Simulation summary

We ran LC-ωPBE on a dangling bond on a Ge atom bound to three Si atoms in the vicinity of the unstrained Si0.75Ge0.25(001)–SiO2 interface (0.5 Å into the Si0.75Ge0.25 from interface 2, total charge 0, reaction: Ge• + H2O → Ge-OH + H) (remark: one path at one site in one model; the released atom ends up bonded, not free; an end point may not be fully relaxed; the path dips below its start; the reactants have a lower arrangement; not checked against measurements) and found that its formation energy of the initial state from the neutral dangling bond and gas-phase H2O is 0.22 eV.